Calculated properties

A (10-10)-oriented surface of trigonal TiTaN2 (P-3m1, No. 164) (7.6 Å film) was studied in r²SCAN+SOC, where its DOS near EF (about ±0.2 eV) equals 0.536 states/eV per atom.

Within PW91, the (11-20) surface of TiS (P-6m2) (9.6 Å film) is found to have a DOS near EF (about ±0.2 eV) of 0.872 states/eV per atom.

trigonal AuCuSn2 (P-3m1, No. 164) was studied in DFT-PBE, where its DOS near EF (about ±0.2 eV) equals 0.341 states/eV per atom, its mean magnitude of the group velocity on the Fermi surface equals 11.06 10⁵ m/s, its polycrystalline shear modulus in the Voigt-Reuss-Hill approximation equals 26.43 GPa, its Hill-averaged Young's modulus equals 71.08 GPa, its C11 equals 101.8 GPa and its C12 equals 67.78 GPa.

Within DFT-PBE, a (001)-oriented surface of fcc In (12.0 Å film) (remark: doubtful) is found to have a DOS near EF (about ±0.2 eV) of 0.482 states/eV per atom.